- Mg3HgSe4 (P-43m), electrons as charge carriers: HSE06 + SOC Seebeck coefficient at 600 K (doping 1e+18 per cm³) -360 μV/K, Seebeck coefficient at 600 K (doping 1e+19 per cm³) -175 μV/K, Seebeck coefficient at 600 K (doping 1e+20 per cm³) -57 μV/K
- CaCdGe (P-62m), electrons as charge carriers: HSE06 + SOC Seebeck coefficient at 600 K (doping 1e+18 per cm³) -49 μV/K, Seebeck coefficient at 600 K (doping 1e+19 per cm³) -55 μV/K, Seebeck coefficient at 600 K (doping 1e+20 per cm³) -102 μV/K, Seebeck coefficient at 600 K (doping 1e+21 per cm³) -82 μV/K
- Ag2S (Cmcm), mobile holes (h⁺): r2SCAN + SOC Seebeck coefficient at 600 K (doping 1e+18 per cm³) 719 μV/K, Seebeck coefficient at 600 K (doping 1e+19 per cm³) 521 μV/K, Seebeck coefficient at 600 K (doping 1e+20 per cm³) 325 μV/K, Seebeck coefficient at 600 K (doping 1e+21 per cm³) 148 μV/K
- Cs2NiF6 (Fm-3m), mobile holes (h⁺): r2SCAN+U + SOC (remark: The holes are so heavy that they may hop rather than move in bands, which the calculation assumes) Seebeck coefficient at 600 K (doping 1e+18 per cm³) 876 μV/K, Seebeck coefficient at 600 K (doping 1e+19 per cm³) 678 μV/K, Seebeck coefficient at 600 K (doping 1e+20 per cm³) 480 μV/K, Seebeck coefficient at 600 K (doping 1e+21 per cm³) 285 μV/K
- vendidaite (Al2(SO4)(OH)3Cl·6H2O), mobile holes (h⁺): r2SCAN + SOC (remark: The holes are so heavy that they may hop rather than move in bands, which the calculation assumes) Seebeck coefficient at 600 K (doping 1e+18 per cm³) 815 μV/K, Seebeck coefficient at 600 K (doping 1e+19 per cm³) 616 μV/K, Seebeck coefficient at 600 K (doping 1e+20 per cm³) 418 μV/K, Seebeck coefficient at 600 K (doping 1e+21 per cm³) 219 μV/K
- AuScSnTe3 (P21/m), electrons: r2SCAN + SOC (remark: The undoped crystal's own electrons and holes change the coefficient by 10 μV/K or more up to 10¹⁸ per cm³ at 300 K, up to 10¹⁹ at 600 K and up to 10²⁰ at 900 K, and the second set's often at heavier doping and lower temperature too. Those values, of which some even have their sign reversed, hang on the gap, and on giving electrons and holes the same relaxation time. r2SCAN usually makes a gap too narrow. HSE06 gives these bands a gap of 0.54 eV) Seebeck coefficient at 600 K (doping 1e+18 per cm³) 27 μV/K, Seebeck coefficient at 600 K (doping 1e+19 per cm³) -211 μV/K, Seebeck coefficient at 600 K (doping 1e+20 per cm³) -220 μV/K, Seebeck coefficient at 600 K (doping 1e+21 per cm³) -93 μV/K
- SrGaNbO5 (C2/c), electrons as charge carriers: HSE06 + SOC Seebeck coefficient at 600 K (doping 1e+18 per cm³) -659 μV/K, Seebeck coefficient at 600 K (doping 1e+19 per cm³) -462 μV/K, Seebeck coefficient at 600 K (doping 1e+20 per cm³) -277 μV/K, Seebeck coefficient at 600 K (doping 1e+21 per cm³) -142 μV/K
- CuC2NH2Br (P-1), electrons as charge carriers: HSE06 + SOC Seebeck coefficient at 600 K (doping 1e+18 per cm³) -733 μV/K, Seebeck coefficient at 600 K (doping 1e+19 per cm³) -535 μV/K, Seebeck coefficient at 600 K (doping 1e+20 per cm³) -336 μV/K, Seebeck coefficient at 600 K (doping 1e+21 per cm³) -136 μV/K